Calculated properties

* Mg2CdSe3 (space group Cc): r2SCAN ρ_calc 4.08 g/cm3, energy above the convex hull of competing phases 4 meV/atom, cohesion energy 3.25 eV atom⁻¹
* GaAl2N3 (space group Cm): r²SCAN+rVV10 ρ_calc 4.29 g/cm3, energy above the convex hull of competing phases 6 meV/atom, cohesion energy 5.50 eV atom⁻¹
* MgRuO4 (space group P2/c): r2SCAN ρ_calc 4.91 g/cm3, energy above the convex hull of competing phases 42 meV/atom, cohesion energy 4.82 eV atom⁻¹
* Ge3Te2Se (space group P-3m1): r²SCAN+rVV10 ρ_calc 6.21 g/cm3, energy above the convex hull of competing phases 64 meV/atom, cohesion energy 3.38 eV atom⁻¹
* HfNiSi (space group Pnma): r2SCAN ρ_calc 10.18 g/cm3, energy above the convex hull of competing phases -44 meV/atom, cohesion energy 6.14 eV atom⁻¹, total DOS at the Fermi energy 0.12 per eV per atom
* barium divanadate (space group P-1): r²SCAN+U ρ_calc 4.50 g/cm3, energy above the convex hull of competing phases -19 meV/atom
* Mg2NiTa2O8 (space group C2/c): r²SCAN+U ρ_calc 6.96 g/cm3, energy above the convex hull of competing phases 28 meV/atom
* Hf3InN (space group Pm-3m): r2SCAN ρ_calc 12.50 g/cm3, energy above the convex hull of competing phases 165 meV/atom, cohesion energy 6.05 eV atom⁻¹, total DOS at the Fermi energy 0.57 per eV per atom
* AgAlCl4 (space group I-4): r2SCAN ρ_calc 2.69 g/cm3, energy above the convex hull of competing phases 6 meV/atom, cohesion energy 3.36 eV atom⁻¹
* ThAl4C4 (space group I4/m): r2SCAN ρ_calc 5.72 g/cm3, energy above the convex hull of competing phases -28 meV/atom, cohesion energy 5.97 eV atom⁻¹
* Co3Sn7 (space group Im-3m): r2SCAN ρ_calc 8.69 g/cm3, energy above the convex hull of competing phases 123 meV/atom, cohesion energy 3.58 eV atom⁻¹, total DOS at the Fermi energy 0.32 per eV per atom
* zincblende cadmium monosulfide: r2SCAN ρ_calc 4.73 g/cm3, energy above the convex hull of competing phases -415 meV/atom, cohesion energy 2.81 eV atom⁻¹ [expt.: density = 4.82 g/cm³ (cubic); CdS (P63mc): cohesive energy = 538 kJ/mol (heats of formation)]
* LiCuAl2S4 (space group I-4): r2SCAN ρ_calc 2.77 g/cm3, energy above the convex hull of competing phases 6 meV/atom, cohesion energy 4.27 eV atom⁻¹
* Mg2ZnP2 (space group P3m1): r²SCAN+rVV10 ρ_calc 3.22 g/cm3, energy above the convex hull of competing phases 12 meV/atom, cohesion energy 3.12 eV atom⁻¹
* TbZrPt6 (space group P4/mmm): r2SCAN ρ_calc 17.63 g/cm3, energy above the convex hull of competing phases -4 meV/atom, total DOS at the Fermi energy 0.39 per eV per atom
* Ca2CdP2 (space group Cmc21): r2SCAN ρ_calc 3.56 g/cm3, energy above the convex hull of competing phases -49 meV/atom, cohesion energy 3.49 eV atom⁻¹
* Ba3Ru2O9 (space group C2/c): r²SCAN+U ρ_calc 6.22 g/cm3, energy above the convex hull of competing phases 7 meV/atom
* HfTa4B6 (space group Cmmm): r2SCAN ρ_calc 13.46 g/cm3, energy above the convex hull of competing phases 12 meV/atom, cohesion energy 7.77 eV atom⁻¹, total DOS at the Fermi energy 0.15 per eV per atom
* LuPdSn (space group P-62m): PBEsol ρ_calc 10.91 g/cm3, energy above the convex hull of competing phases -106 meV/atom, total DOS at the Fermi energy 0.36 per eV per atom
* Mg4Te3Se (space group Pmn2_1): r²SCAN+rVV10 ρ_calc 3.69 g/cm3, energy above the convex hull of competing phases 11 meV/atom, cohesion energy 3.30 eV atom⁻¹
* Ba5Bi3 (space group P6_3/mcm): r²SCAN+rVV10 ρ_calc 6.17 g/cm3, energy above the convex hull of competing phases -42 meV/atom, cohesion energy 3.49 eV atom⁻¹ [expt.: density = 6.31 g/cm³ (Mn5Si3 type, X-ray diffraction)]
* ScMoO4 (space group P-1): r2SCAN ρ_calc 4.95 g/cm3, cohesion energy 6.31 eV atom⁻¹
* Na6Ge2S7 (space group C2/c): r2SCAN ρ_calc 2.44 g/cm3, energy above the convex hull of competing phases -12 meV/atom, cohesion energy 3.42 eV atom⁻¹
* LaThN2 (space group R-3m): r2SCAN ρ_calc 9.24 g/cm3, energy above the convex hull of competing phases -12 meV/atom, cohesion energy 6.56 eV atom⁻¹, total DOS at the Fermi energy 0.33 per eV per atom